Computed values

According to r2SCAN, a (010)-oriented surface of Si2B2O7 (#31) has a valence band maximum below the vacuum level of 8.38 eV.

According to r2SCAN+rVV10, a (0001)-oriented surface of MgHBr (#166) has a valence band maximum below the vacuum level of 5.88 eV.

According to r2SCAN, a (100)-oriented surface of copper tantalum telluride (#215) has a valence band maximum below the vacuum level of 4.53 eV.

At the r2SCAN+rVV10 level, a (0001)-oriented surface of TlBi2AuTe4 (#166) shows a valence band maximum below the vacuum level of 5.17 eV.

According to r2SCAN+rVV10, the (0001) surface of KBaBi (P63/mmc) has a valence band maximum below the vacuum level of 2.86 eV.

At the r2SCAN level, a (010)-oriented surface of MgBeGeSiN4 (#7) shows a valence band maximum below the vacuum level of 5.77 eV.

According to r2SCAN, a (0001)-oriented surface of silver metaniobate (#148) has a valence band maximum below the vacuum level of 5.50 eV.

According to r2SCAN, a (100)-oriented surface of PbTi3O7 (#11) has a valence band maximum below the vacuum level of 5.88 eV.

According to r2SCAN, a (010)-oriented surface of KV4O10F (#8) has a valence band maximum below the vacuum level of 6.71 eV.

According to r2SCAN, a (100)-oriented surface of Pd2B2O5 (#51) has a valence band maximum below the vacuum level of 6.33 eV.

According to r2SCAN+rVV10, a (100)-oriented surface of GeSiB5 (#5) has a valence band maximum below the vacuum level of 4.78 eV.

According to r2SCAN, the (100) surface of Pt2P2S3 (C2/c) has a valence band maximum below the vacuum level of 6.06 eV.

According to r2SCAN+rVV10, a (0001)-oriented surface of Ge2Te3 (#148) has a valence band maximum below the vacuum level of 5.63 eV.

According to r2SCAN, a (010)-oriented surface of YSb3Se6 (#31) has a valence band maximum below the vacuum level of 5.43 eV.

According to r2SCAN, a (101)-oriented surface of α-tellurium(IV) oxide (#92) has a valence band maximum below the vacuum level of 6.34 eV.

According to r2SCAN, a (111)-oriented surface of type-II clathrate elemental silicon has a valence band maximum below the vacuum level of 4.71 eV. Experimentally, Si (phase not stated) has an ionisation energy of 5.15 eV (single crystal, (111) face, cleaved surface, photoemission threshold).

At the r2SCAN level, a (101)-oriented surface of CuAlAs2 (#113) shows a valence band maximum below the vacuum level of 4.97 eV.

According to r2SCAN, the (001) surface of Pt2GeP2S (P21) has a valence band maximum below the vacuum level of 5.39 eV.

At the r2SCAN+rVV10 level, a (010)-oriented surface of technetium(III) iodide (#59) shows a valence band maximum below the vacuum level of 5.07 eV.

At the r2SCAN level, a (10-17)-oriented surface of Mg4Nb2WO12 (#148) shows a valence band maximum below the vacuum level of 7.17 eV.

At the r2SCAN+rVV10 level, a (010)-oriented surface of Hg3SeS2 (#62) shows a valence band maximum below the vacuum level of 5.54 eV.

According to r2SCAN+rVV10, the (100) surface of LiZnPSe4 (I-4) has a valence band maximum below the vacuum level of 6.02 eV.

At the r2SCAN+rVV10 level, a (0001)-oriented surface of MoTe3O9 (#148) shows a valence band maximum below the vacuum level of 6.58 eV.

According to r2SCAN+rVV10, a (001)-oriented surface of Er2HfS5 (#12) (remark: 4f levels left out) has a valence band maximum below the vacuum level of 5.26 eV.

According to r2SCAN, the (10-14) surface of NaScS2 (R-3m) has a valence band maximum below the vacuum level of 5.47 eV.

According to r2SCAN+rVV10, a (010)-oriented surface of Ga2OCl4 (#2) has a valence band maximum below the vacuum level of 8.16 eV.

At the r2SCAN+rVV10 level, a (100)-oriented surface of germanium(II) telluride (#62) shows a valence band maximum below the vacuum level of 4.51 eV.

According to r2SCAN+rVV10, a (001)-oriented surface of SiTe4 (#81) has a valence band maximum below the vacuum level of 4.98 eV.

According to r2SCAN, a (11-20)-oriented surface of ZnInPTe (#160) has a valence band maximum below the vacuum level of 5.40 eV.

According to r2SCAN+rVV10, the (0001) surface of As2Te2S (R-3m) has a valence band maximum below the vacuum level of 5.02 eV.

According to r2SCAN+rVV10, a (10-12)-oriented surface of Ca2InS3 (#164) has a valence band maximum below the vacuum level of 4.19 eV.

According to r2SCAN+rVV10, the (100) surface of BiSbTe3 (C2/m) has a valence band maximum below the vacuum level of 5.30 eV.